gas-phase reaction HfCp2Cl2 + SiH(OSiH3)3 → Hf(Si(OSiH3)3)CpCl2 + CpH, second reactant: a molecular model of a hydride; surface modeled: silica by r²SCAN-D4//ωB97X-D3(BJ) (remark: not checked against measurements) -> reaction enthalpy ΔH<sub>r</sub> (298 K) 174.7 kJ/mol
IrSi (#62), freestanding 1.11-nm-thick (100)-oriented thin film, [010] transport at 300 K, 12 atomic layers, two Si-terminated surfaces with an as-cut outer Si–Ir interlayer distance of 1.00 Å by r2SCAN (remark: not checked against measurements) -> ballistic conductance per unit width 8.51 G₀/nm, conductance per unit cross-section in the ballistic limit 0.594 ×10¹⁵ S/m², ratio of ballistic conductance per cross-sectional area to that of the bulk 0.873, fraction of bulk conductivity at the same constant scattering time 0.627
a-In–Ga–Zn–O with cation ratio In:Ga:Zn = 3:1:2, O atom (bonded to 2 In, 1 Ga and 1 Zn; 3.68 Å from the defect) at interstitial H (charge +1; as a hydroxyl; nearest metals In at 2.6 Å, In at 2.6 Å, In at 2.7 Å, Ga at 2.8 Å and Ga at 2.9 Å) by r2SCAN (remark: not checked against measurements; a learned potential made the glass; without the cell's charged background, about 0.2 eV higher per unit of positive charge; with the core hole its sign may differ) -> initial-state chemical shift of the O 1s binding energy from its mean in the defect-free film 0.26 eV, initial-state O 1s core-level binding energy shift relative to the same atom in the defect-free structure -0.01 eV
gas-phase dissociative ionization e⁻ + RhCp(SMe2) → RhCp⁺ + Me2S + 2 e⁻ by B2GP-PLYP-D3(BJ)//ωB97X-D3(BJ) (remark: not checked against measurements; a ground state's spin is unsure) -> reaction threshold energy from thermochemistry at 0 K 7.87 eV
bare Ru(0001) surface relative to amorphous SiO<sub>2</sub> with 4.1 OH nm⁻², initial uptake of tris(dimethylamino)silane with no inhibitor, under 10 Pa of precursor by transition-state theory on optB88-vdW//r²SCAN+rVV10 (no better than guessing on published processes) (remark: r2SCAN+rVV10 missed its lab check on sticking probabilities; first steps on ideal surfaces, not a film's selectivity; one patch of a glass that a learned potential made; the slab has a lower form; this approach missed its lab check on selectivity; uptake on Ru(0001) may be too high) -> log10 of the uptake rate ratio of Ru(0001) to SiO<sub>2</sub> at 150 °C 0.2, log10 of the uptake rate ratio of Ru(0001) to SiO<sub>2</sub> at 250 °C 1.2, log10 of the uptake rate ratio of Ru(0001) to SiO<sub>2</sub> at 350 °C 2.2
a Si vacancy near the interface of SiO2 on Si0.75Ge0.25(001) strained to Si, 2.0 Å into the Si0.75Ge0.25 from interface 2, at a site bonded to 4 Si by HSE06 (remark: one site in one model; one charge is only metastable; the defect moves or rebonds away from this site; includes a wider rearrangement of the stack; not converged with the cell's size; this method missed its lab check; includes rebonding) -> ΔQ between the relaxed geometries of charge states 0 and -2 7.7 amu^½ Å
clean C54-TiSi<sub>2</sub>(001) surface, reaction MoO2Br2 → MoOBr2* + O*, 1.57 nm² surface unit cell by RPBE//r²SCAN+rVV10 (remark: r2SCAN+rVV10 missed its lab check on barriers; a higher saddle may lie on the way; other bonds change too; the slab has a lower form) -> energy of the transition state with respect to the separated reactants -3.38 eV
densified a-SiO<sub>2</sub>, reaction Si-O + HF → Si-F + H-O of one molecule with one Si-O bond, one scissile bond of 1.65 Å selected for a low-lying transition state, with 4 O around the target Si and 2 Si around the leaving O, whose other bond is at 124° to it by PBE0-D3(BJ) on r²SCAN+rVV10 geometries (remark: not checked against measurements; the glass is a bond-switching model) -> energy of the molecular precursor state relative to the gas-phase molecule plus the empty glass 0.09 eV
4H-SiC (#186), Gd<sub>Si</sub> defect, 4H, Si(k) site, q = -1 by r²SCAN + T-matrix (remark: not checked against measurements; the defect's scattering is probably a little low; a weak resonance can come from the cell's size) -> resonance frequency for phonon scattering 3.1 THz
(Al, F) co-substituted perovskite SrTiO<sub>3</sub> (1 Al on Ti sites and 1 F on O sites per 4 formula units), most stable configuration found, fully relaxed, P4 symmetry, pseudocubic a ≤ b ≤ c by r²SCAN+rVV10 (remark: not checked against measurements; omits the quantum motion that keeps real SrTiO3 non-polar; includes local shifts around the defects) -> avg. Ti polar shift ∥ a 0.000 angstrom, average polar displacement of Ti along b 0.000 angstrom, average Ti polar off-centering along c 0.100 angstrom
oxygen vacancy in amorphous In–Ga–O (In:Ga = 1:2), 180-atom model no. 8 by HISS (remark: a learned potential made the glass; not checked against measurements; corrected for the glass's own relaxation; a lower path may be missing) -> long-range migration barrier from the lowest-energy site, charge state +2 2.15 eV
(0001) surface of β-Si<sub>3</sub>N<sub>4</sub> covered by 6.0 NH<sub>2</sub> and 6.0 NH per nm², reaction N-Ti(NMe2)3* + NH3 → N-Ti(NH2)(NMe2)2* + HNMe2 (co-reactant's ligand exchange; following N-H* + Ti(NMe2)4 → N-Ti(NMe2)3* + HNMe2; the grafted Ti is bonded to one NH of the surface), surface cell area 1.50 nm² by r²SCAN+rVV10 -> Bader charge of the reacting Ti atom at the transition state 2.13 e, Bader charge of the reacting H atom at the transition state 0.49 e